Computed values

r2SCAN+rVV10 gives a neutral vacancy on the Si sublattice (VSi) (site 2 of 5) in hexagonal GeSi5 [P-6m2] (48-atom supercell, Ge-rich conditions) a formation enthalpy of 2.83 eV.
r2SCAN0 gives magnesium metasilicate post-perovskite [Cmcm] a calculated largest energy gap near the Fermi level of 8.437 eV and a calculated highest occupied to lowest unoccupied eigenvalue gap of 8.437 eV. In the lab, MgSiO3 (enstatite, Pbca) shows a band gap of 8.8 eV (300 K, normal-incidence specular reflectance).